formula & space group & case & functional & remark & ΔH$_{f}$ (E$_{F}$ = E$_{VBM}$ + E$_{g}$/2) [eV] \\
\hline
ordered W$_{0.5}$Mo$_{0.5}$O$_{3}$ & No. 38 & molybdenum-on-tungsten antisite defect (MoW), at the chemical potential limit most favorable to the defect & r2SCAN with HSE06 band edges & - & 0.04 \\
cadmium orthoarsenate & No. 14 & chlorine-on-oxygen substitution (ClO), Wyckoff site 4e at 0.12, 0.56, 0.11, growth conditions giving the lowest defect formation energy & r2SCAN with HSE06 band edges & - & 0.67 \\
zinc pyroarsenate & No. 15 & chlorine-on-oxygen substitution (ClO), 8f (0.05, 0.35, 0.44), growth conditions giving the lowest defect formation energy & r2SCAN with HSE06 band edges & - & 1.04 \\
L-Mg$_{2}$NF & - & vanadium-on-magnesium substitution, at the chemical potential limit most favorable to the defect & r2SCAN with HSE06 band edges & - & 1.60 \\
ordered Mg$_{0.5}$Zn$_{0.5}$O & No. 166 & gadolinium-on-zinc substitution (GdZn), at the chemical potential limit most favorable to the defect & r2SCAN with HSE06 band edges & - & 0.66 \\
calcium hafnium sulfide & No. 62 & manganese-on-hafnium substitution (MnHf), at the chemical potential limit most favorable to the defect & r2SCAN with HSE06 band edges & further charges may be stable & 0.61 \\
CaMgGe & No. 62 & calcium self-interstitial (Ca$_\text{i}$), at the chemical potential limit most favorable to the defect & r2SCAN with HSE06 band edges & further charges may be stable & 3.28 \\
Ba$_{2}$PtZrO$_{6}$ & No. 225 & lanthanum-on-barium substitution (LaBa), at the chemical potential limit most favorable to the defect & r2SCAN with HSE06 band edges & further charges may be stable & 0.62 \\